Computed values

CaAu2 (space group Imma) was studied in DFT-r2SCAN (remark: not checked against measurements), where its ρλ along the a axis at constant λ equals 12.8 ×10⁻¹⁶ Ω m², its (ρ₀λ)_b, constant mean free path equals 21.9 ×10⁻¹⁶ Ω m², its c-axis ρ₀λ figure of merit in the constant-mean-free-path approximation equals 15.0 ×10⁻¹⁶ Ω m² and its directionally averaged resistivity–mean free path product, constant-λ approximation equals 15.8 ×10⁻¹⁶ Ω m².